DFT results

Calculations on Gd/Ta co-substituted Pca2₁ ZrO₂ (Gd on 6.25% of cation sites, Ta on 6.25% of cation sites) (0 GPa, one Zr₂₈Gd₂Ta₂O₆₄ quasirandom supercell, spatially uniform +P to −P switching, tetragonal pathway) with DFT-LDA (remark: not checked against measurements; probably an upper bound) yield a polarisation switching barrier of 30.9 meV per formula unit.
Calculations on the etch step (*O)SiF3 + *Si-F → *O-*Si + SiF4(g) (SiF4 leaving, with a neighbour's F; once the site has reacted with 2 HF) on α-cristobalite SiO2(101) with 4.9 F per nm² (1.63 nm² cell) with ωB97M-V//r2SCAN+rVV10 with a CCSD(T) cluster correction (remark: r2SCAN+rVV10 missed its lab check on barriers; a lower path may exist) yield a kinetic barrier of 3.18 eV and a backward barrier from the adsorbed product state of 0.49 eV.